Simulation summary

r2SCAN run on wurtzite AlN [P63mc], interstitial Si, charge +2 (remark: rough, as a distortion around the defect is nearly unstable) finished: k_stretch(Si–N) for the 3 nearest N atoms = 12.2 eV/Å², k_stretch(Si–Al) for the 3 nearest Al atoms = 8.6 eV/Å², Si–Al stretching force constant for the 4th to 6th nearest Al atoms = 9.1 eV/Å²